With r²SCAN, we obtain for the (Li_i + N_O) complex in α-quartz silica (defect charge of 0) (remark: such values missed their lab check) an O 1s binding energy shift relative to defect-free bulk in the initial-state approximation (single atom 2.1 Å from the defect centre) of 0.03 eV, an initial-state O 1s ΔBE referenced to the defect-free host (1 atom, distance to defect center 2.7 Å, algebraic minimum over 2 nonequivalent sites at that distance) of -0.44 eV, a mean O 1s BE shift vs. defect-free bulk in the initial-state approximation (2 atoms 2.7 Å from the defect centre, higher-valued of 2 groups at this distance) of 0.71 eV, an O 1s binding energy shift relative to defect-free bulk in the initial-state approximation (single atom 2.9 Å from the defect centre) of -0.55 eV, an O 1s binding energy shift relative to defect-free bulk in the initial-state approximation (single atom 3.1 Å from the defect centre) of -0.33 eV and an O 1s binding energy shift relative to defect-free bulk in the initial-state approximation (single atom 3.2 Å from the defect centre) of -0.33 eV.
With r²SCAN, we obtain for Ta on Zr's site in monoclinic ZrO2 (P21/c) (charge +1) (remark: such values missed their lab check) an O 1s binding energy shift relative to defect-free bulk in the initial-state approximation (single atom 1.9 Å from the defect centre) of 0.69 eV, an O 1s binding energy shift relative to defect-free bulk in the initial-state approximation (single atom 2.0 Å from the defect centre) of 0.50 eV, an average change in oxygen 1s binding energy from its perfect-crystal value for 3 atoms 2.1 Å from the defect center (initial-state approximation) of 0.45 eV, an initial-state O 1s ΔBE referenced to the defect-free host (1 atom, distance to defect center 2.2 Å, algebraic minimum over 2 nonequivalent sites at that distance) of 0.26 eV, an initial-state ΔEB(O 1s) w.r.t. perfect crystal (one atom at r = 2.2 Å from defect center, higher-valued of 2 site types at this r) of 0.36 eV and an O 1s binding energy shift relative to defect-free bulk in the initial-state approximation (single atom 3.6 Å from the defect centre) of 0.17 eV.
Calculations on the (C_O + C_O) complex in baddeleyite-type hafnia (charge state 0, at two O sites coordinated by 4 Hf at 2.14–2.25 Å and 3 Hf at 2.04–2.14 Å, respectively) with r²SCAN (remark: such values missed their lab check) yield an O 1s binding energy shift relative to defect-free bulk in the initial-state approximation (single atom 2.7 Å from the defect centre) of -0.24 eV, an O 1s binding energy shift relative to defect-free bulk in the initial-state approximation (single atom 2.8 Å from the defect centre) of -0.15 eV, an O 1s binding energy shift relative to defect-free bulk in the initial-state approximation (single atom 2.9 Å from the defect centre) of -0.06 eV, an O 1s binding energy shift relative to defect-free bulk in the initial-state approximation (single atom 3.0 Å from the defect centre) of -0.04 eV, an average change in oxygen 1s binding energy from its perfect-crystal value for 2 atoms 3.2 Å from the defect center (initial-state approximation) of 0.07 eV and an initial-state O 1s ΔBE referenced to the defect-free host (1 atom, distance to defect center 3.3 Å, algebraic minimum over 2 nonequivalent sites at that distance) of -0.04 eV.
With r²SCAN, we obtain for Li on Al's site in α-Al2O3 (R-3c) (charge -2) (remark: such values missed their lab check) an average change in oxygen 1s binding energy from its perfect-crystal value for 3 atoms 1.9 Å from the defect center (initial-state approximation) of -1.80 eV, an average change in oxygen 1s binding energy from its perfect-crystal value for 3 atoms 2.2 Å from the defect center (initial-state approximation) of -1.69 eV and an average change in oxygen 1s binding energy from its perfect-crystal value for 2 atoms 3.2 Å from the defect center (initial-state approximation) of -0.78 eV.
Calculations on an Ag_Ga center in IGZO (InGaZnO4) (No. 10) (row-ordered Ga/Zn, charge state -2) with r²SCAN (remark: such values missed their lab check) yield an O 1s binding energy shift relative to defect-free bulk in the initial-state approximation (single atom 2.2 Å from the defect centre) of -1.09 eV, an average change in oxygen 1s binding energy from its perfect-crystal value for 3 atoms 2.3 Å from the defect center (initial-state approximation) of -1.39 eV, an O 1s binding energy shift relative to defect-free bulk in the initial-state approximation (single atom 2.6 Å from the defect centre) of -1.23 eV and an O 1s binding energy shift relative to defect-free bulk in the initial-state approximation (single atom 4.1 Å from the defect centre) of -1.03 eV.
Calculations on the (V_O + Ga_Hf) complex in HZO (HfZrO4) (No. 7) (polar orthorhombic phase, alternating Hf/Zr (001) layers, charge state -1, O site coordinated by 2 Hf (2.04–2.14 Å) and 1 Zr (2.17 Å)) with r²SCAN (remark: such values missed their lab check) yield an O 1s binding energy shift relative to defect-free bulk in the initial-state approximation (single atom 3.0 Å from the defect centre) of 0.19 eV, an initial-state O 1s ΔBE referenced to the defect-free host (1 atom, distance to defect center 3.2 Å, algebraic minimum over 2 nonequivalent sites at that distance) of -0.10 eV, an initial-state ΔEB(O 1s) w.r.t. perfect crystal (one atom at r = 3.2 Å from defect center, higher-valued of 2 site types at this r) of 0.00 eV, an O 1s binding energy shift relative to defect-free bulk in the initial-state approximation (single atom 3.3 Å from the defect centre) of -0.09 eV, an initial-state O 1s ΔBE referenced to the defect-free host (1 atom, distance to defect center 3.4 Å, algebraic minimum over 2 nonequivalent sites at that distance) of -0.79 eV and an initial-state ΔEB(O 1s) w.r.t. perfect crystal (one atom at r = 3.4 Å from defect center, higher-valued of 2 site types at this r) of -0.04 eV.